Computed values

crystal  space group  theory  frequency of the lowest Γ-point optical mode (negative values denote imaginary frequencies) [cm⁻¹]
LiTiRuSb  F-43m  optPBE-vdW  185.6